Calculations on trigonal Ni3Ge2O9H4 (P31m) with r²SCAN+U+rVV10 yield a conduction-band density-of-states effective mass of 0.31 m_e, a NC (300 K) of 4.4e+18 per cm³, an energy of the next same-spin conduction band above the lowest conduction band of 2.12 eV, an energy distance to the bottom of the conduction band of opposite spin of 0.06 eV, a mh of 2.8 m_e and a mh* (DOS) of 4.5 m_e.

Calculations on triclinic C10H8Cl3NOS (P-1) with r²SCAN+rVV10 yield a conduction-band density-of-states effective mass of 3.9 m_e, a NC (300 K) of 1.9e+20 per cm³, a gap to the next-higher conduction band of 0.12 eV, a mh of 18 m_e, a mh* (DOS) of 14 m_e and an effective valence band density of states (300 K) of 1.3e+21 per cm³.